Simulation summary

Crystal; Symmetry; System; Method; Result
rhombohedral LaRu2FeO6; R3; +2.4% biaxial strain in the (0001) plane; DFT (r2SCAN); "lattice constant a 5.543 Å; lattice constant c 13.28 Å; density 6.952 g/cm³; mean distance to the nearest neighbour 2.068 Å; shortest distance from Fe to its first shell of neighbours 2.086 Å; longest distance from Fe to its first shell of neighbours 2.162 Å"
Ru3CoAgAl4; Fmm2; +2.4% biaxial strain in the (001) plane; DFT (r2SCAN); "lattice constant a 4.510 Å; lattice constant b 13.41 Å; lattice constant c 8.408 Å; density 7.547 g/cm³; mean distance to the nearest neighbour 2.563 Å; shortest distance from Co to its first shell of neighbours 2.593 Å"
trigonal GeSi3C3Sn; P3m1; -; DFT (r2SCAN); "lattice constant a 3.380 Å; lattice constant c 22.77 Å; density 4.595 g/cm³; mean distance to the nearest neighbour 1.992 Å; shortest distance from Sn to its first shell of neighbours 2.117 Å; longest distance from Sn to its first shell of neighbours 2.220 Å"
orthorhombic ScGeTe4; Cmc2_1; at 3 GPa; r2SCAN+rVV10; "lattice constant a 3.876 Å; lattice constant b 15.35 Å; lattice constant c 11.03 Å; density 6.360 g/cm³; mean distance to the nearest neighbour 2.727 Å; shortest distance from Sc to its first shell of neighbours 2.920 Å"